DFT results

rev-vdW-DF2//r2SCAN+rVV10 predicts that RuO4 adsorbed on a full inhibitor layer of butylphosphonic acid (bound by BuPO3H2 + OH* → PC4H10O3* + H2O; 3.4 per nm²), less one molecule per cell, on a-SiO$_2$ with a surface OH coverage of 4.1 per nm² (1.45 nm² periodic slab model) (remark: not checked against measurements; one patch of a glass that a learned potential made; the slab has a lower form) has a molecular adsorption energy, E(surface + molecule) − E(surface) − E(molecule) of -0.45 eV.